DFT results

The initial uptake of MoCl5 after the inhibitor benzotriazole (100 Pa; a layer with a one-molecule gap in each cell wherever it stays) on bare Mo(110) versus amorphous Si3N4 with 4.3 NH2 and 4.3 NH per nm² (precursor at 10 Pa) was studied in transition-state theory on rev-vdW-DF2//r²SCAN+rVV10 (no better than guessing on published processes) (remark: this method missed its lab check on sticking probabilities; first steps on ideal surfaces, not a film's selectivity; one patch of a glass that a learned potential made; the slab has a lower form; this approach missed its lab check on selectivity; uptake on Mo(110) may be too high; uptake on Si3N4 is rough), where its log10 of the uptake rate on Mo(110) over that on Si3N4 (250 °C) equals 1.5, its log10 of the uptake rate on Mo(110) over that on Si3N4 (400 °C) equals 2.2 and its log10 of the uptake rate on Mo(110) over that on Si3N4 (550 °C) equals 2.8.
Within LAK on r²SCAN geometries, an O atom (neighbours Ga at 1.79 Å (which has 3 O), Zn at 1.89 Å (4 O), Zn at 1.91 Å (5 O); 2.78 Å from the defect) at an O vacancy (charge +1; the missing O was bonded to 2 Ga and 1 Zn; nearest metals Ga at 1.7 Å, Ga at 1.9 Å, Zn at 2.6 Å, Zn at 2.8 Å and Ga at 3.3 Å) in amorphous Ga-Zn oxide (Ga:Zn = 1:1) (remark: not checked against measurements; a learned potential made the glass; it may ionize in a larger cell; this form is never the stable one in HSE06) is found to have an isotropic ¹⁷O hyperfine coupling of -46.0 MHz, a principal ¹⁷O hyperfine value (smallest in size) of -36.6 MHz, a principal ¹⁷O hyperfine value (middle in size) of -36.7 MHz and a principal ¹⁷O hyperfine value (largest in size) of -64.6 MHz.